We ran r²SCAN+U on NaMn$_{3}$(CO$_{3}$)$_{4}$ (space group P-1) and found that its shear elastic modulus is 43 GPa and its elastic modulus (E) is 112 GPa.